Computed values

| formula | case | theory | remark | reverse barrier [eV] |
|---|---|---|---|---|
| amorphous SiO₂ presenting 1.4 free OH per nm² | ligand transfer O* + TaF5 → O-TaF4* + F*, which hands F to a top Si atom (originally bonded to 4 O), 1.45 nm^2 surface supercell | rev-vdW-DF2//r²SCAN+rVV10 | not checked against measurements; a higher saddle may lie on the way; a lower path may exist; one patch of a glass that a learned potential made; other bonds change too; the barrier may be largely the molecule's release from another site; the site is in a strained three-membered ring; the surface is metastable, as it has a lower form | 1.88 |
| fluorinated anatase TiO₂ (001) with terminal F at 4.7 atoms per nm² | etch step HBr(g) → Br (on 1 Ti) + H (on 1 O), with the surface's Ti-F formed (HBr splitting its H-Br bond, starting over Ti and O), 1.28 nm^2 surface supercell | ωB97M-V//r²SCAN+rVV10 | not checked against measurements; a higher saddle may lie on the way; the saddle covers only a later part of the step; the saddle covers only part of the step | 0.80 |